Computed values

Crystal	Space group	Method	Remark	Result
Ti2CuAlPt	Amm2, No. 38	PBEsol	-	density 8.793 g/cc; average nearest-neighbor distance 2.656 Å; lattice parameter along the a axis 3.815 Å; lattice parameter b 3.787 Å; c 19.94 Å; average distance from Al to its 12 nearest neighbors 2.748 Å
BeAg2SnTe3S	P1, No. 1	HSE06	-	density 5.659 g/cc; average nearest-neighbor distance 2.403 Å; lattice parameter along the a axis 6.136 Å; lattice parameter b 6.277 Å; c 7.172 Å; mean nearest-neighbour distance of S 2.079 Å
Ir2Co2PbGeO12	P31m, No. 157	r²SCAN	-	density 8.661 g/cc; average nearest-neighbor distance 1.919 Å; lattice parameter along the a axis 4.917 Å; c 8.918 Å; average distance from Pb to its 6 nearest neighbors 2.278 Å; average distance from Ge to its 6 nearest neighbors 1.917 Å
Cs3KIn6	I-4m2, No. 119	PBEsol	-	density 4.904 g/cc; average nearest-neighbor distance 3.212 Å; lattice parameter along the a axis 6.862 Å; c 16.20 Å; average distance from Cs to its 12 nearest neighbors 4.072 Å; average distance from K to its 12 nearest neighbors 4.022 Å
NiPdCu4Zn6	I4/mmm, No. 139	r²SCAN	-	density 8.920 g/cc; average nearest-neighbor distance 2.529 Å; lattice parameter along the a axis 4.111 Å; c 17.88 Å; average distance from Ni to its 12 nearest neighbors 2.673 Å; average distance from Pd to its 12 nearest neighbors 2.673 Å
Al2Se5	Cc	HSE06+D3	-	density 4.114 g/cc; average nearest-neighbor distance 2.376 Å; lattice parameter along the a axis 3.848 Å; lattice parameter b 14.80 Å; c 12.75 Å; interaxial angle β in the conventional cell 93.66 degrees
Hf2WTiTe8	C2/m	r2SCAN+rVV10	-	density 7.868 g/cc; average nearest-neighbor distance 2.788 Å; lattice parameter along the a axis 13.54 Å; lattice parameter b 7.623 Å; c 6.581 Å; interaxial angle β in the conventional cell 90.23 degrees
RuZn3Cd3	C2/m, No. 12	r²SCAN	-	density 8.449 g/cc; average nearest-neighbor distance 2.749 Å; lattice parameter along the a axis 7.796 Å; lattice parameter b 7.991 Å; c 5.485 Å; interaxial angle β in the conventional cell 133.1 degrees
Ag8Ga3	C2/m	r²SCAN	-	density 9.565 g/cc; average nearest-neighbor distance 2.824 Å; lattice parameter along the a axis 9.210 Å; lattice parameter b 3.972 Å; c 10.61 Å; interaxial angle β in the conventional cell 106.4 degrees
Hf4Zr4Ir4Co3Ni	P-43m	r²SCAN	not the ground state	density 12.67 g/cc; average nearest-neighbor distance 2.806 Å; lattice parameter along the a axis 6.487 Å; average distance from Co to its 8 nearest neighbors 2.811 Å; average distance from Ni to its 8 nearest neighbors 2.803 Å
Ta6Te3S	Amm2	r2SCAN+D3(BJ)	-	density 11.62 g/cc; average nearest-neighbor distance 2.747 Å; lattice parameter along the a axis 4.823 Å; lattice parameter b 4.825 Å; c 18.42 Å; average distance from Te to its 5 nearest neighbors 2.921 Å
In3Bi3SeS7	Cm, No. 8	r²SCAN	-	density 5.533 g/cc; average nearest-neighbor distance 2.651 Å; lattice parameter along the a axis 13.95 Å; lattice parameter b 8.206 Å; c 8.096 Å; interaxial angle β in the conventional cell 124.3 degrees